DFT results

NiHf3S6 (R-3) was studied in r2SCAN meta-GGA, where its number of 3d electrons per nickel atom in filled states equals 8.8, its barycentre of the filled part of the Ni 3d band referenced to the Fermi energy equals -1.96 eV, its number of 5d electrons per hafnium atom in filled states equals 2.8, its number of 3p electrons per sulfur atom in filled states equals 4.6 and its barycentre of the filled part of the S 3p band referenced to the Fermi energy equals -4.41 eV. LiSr4Ag3 (Pmm2) was studied in r2SCAN meta-GGA, where its closest Li–Ag contact distance equals 2.80 Å, its shortest Ag–Ag distance equals 2.88 Å, its closest Sr–Ag contact distance equals 3.34 Å and its closest Li–Sr contact distance equals 3.37 Å. FeP2O6 (C2/c) was studied in r²SCAN+U, where its hole effective mass at 22° from the normal to the bc plane equals 7.1 m_e. Within r2SCAN meta-GGA, YRhSi (P4/nmm) is found to have a number of 4d electrons per yttrium atom in filled states of 2.1, a barycentre of the filled part of the Y 4d band referenced to the Fermi energy of -2.18 eV, a number of 4d electrons per rhodium atom in filled states of 8.3, a barycentre of the filled part of the Rh 4d band referenced to the Fermi energy of -3.41 eV, a number of 3p electrons per silicon atom in filled states of 2.9 and a barycentre of the filled part of the Si 3p band referenced to the Fermi energy of -3.41 eV. EuRhIn (Pnma) was studied in r2SCAN meta-GGA, where its ρλ figure of merit along the worst transport axis equals 22.4 ×10⁻¹⁶ Ω m² and its spin polarisation of the current equals -37 %. As14 Sr3 (P2_1/c, #14) was studied in HSE06 hybrid DFT, where its calculated minimum vertical gap between the valence and conduction bands equals 1.74 eV and its calculated E_gap with SO coupling equals 1.63 eV. Br2 Cl1 Na3 (Immm, #71) was studied in r²SCAN+rVV10, where its energy above the ground-state hull equals 6 meV atom⁻¹, its E_coh per atom equals 3.19 eV per atom and its density equals 3.01 g cm⁻³. Within r2SCAN meta-GGA, Pt7 Ru1 (Fm-3m, #225) is found to have an ε2^inter(3 eV) of 11 and an ε2^inter(5 eV) of 4.6. Within r2SCAN meta-GGA, Hg2Zn2O2(SO4)2·H2O (Pbcm, #57) is found to have a Vzz(Zn) of -1.15 ×10²¹ V/m², a quadrupole asymmetry parameter for zinc of 0.63, a magnitude of CQ(Zn) of 3.39 MHz, a max. NQR freq. (Zn) of 0.954 MHz, a Vzz(H) of 2.94 ×10²¹ V/m² and a quadrupole asymmetry parameter for hydrogen of 0.10. Al1 Cu6 Sr2 Zn1 (C2/m, #12) was studied in r2SCAN meta-GGA, where its reflectivity at 450 nm equals 58 %, its reflectivity at 550 nm equals 64 %, its reflectivity at 633 nm equals 69 % and its reflectivity at 650 nm equals 71 %. Within r2SCAN meta-GGA, N3 Y1 Zn3 (P6_3/mmc, #194) is found to have an avg. Bader vol. (Y) of 12.2 Å3, an avg. Bader vol. (Zn) of 11.1 Å3 and an avg. Bader vol. (N) of 13.6 Å3. Within r2SCAN meta-GGA, Br1 Cu3 S3 Te1 (R3m, #160) is found to have an electron DOS effective mass of 2.5 m_e, a conduction band effective density of states Nc at 300 K of 9.8e+19 cm⁻³, an energy offset of the second conduction band from the first of 0.00 eV, a mh* of 1.5 m_e, a m*_DOS,h of 2.6 m_e and a hole effective density of states (Nv) at 300 K of 1e+20 cm⁻³. Within r2SCAN meta-GGA, Ce2 Ge2 In1 (P4/mbm, #127) is found to have a maximum integrated spin magnetization within an atomic sphere of 0.93 μB and a total energy of the lowest non-AM ordering minus that of the lowest AM ordering of -2.6 meV per magnetic atom. BaPtBi (Imma) was studied in r²SCAN+rVV10, where its reflectivity at 450 nm equals 44 %, its reflectivity at 550 nm equals 45 %, its reflectivity at 633 nm equals 45 % and its reflectivity at 650 nm equals 44 %. Within r2SCAN meta-GGA, Au5 Ba1 Ga2 (Immm, #71) is found to have a reflectivity at 450 nm of 60 %, a reflectivity at 550 nm of 70 %, a reflectivity at 633 nm of 68 % and a reflectivity at 650 nm of 68 %. Within r2SCAN meta-GGA, N1 Nb1 Ti3 (Pm-3m, #221) is found to have a reflectivity at 450 nm of 56 %, a reflectivity at 550 nm of 55 %, a reflectivity at 633 nm of 54 % and a reflectivity at 650 nm of 55 %.